Simulation summary

Hf2Ru4CdTe (space group I41/amd) was studied in PBEsol, where its magnetization M equals 0.00 μB/atom.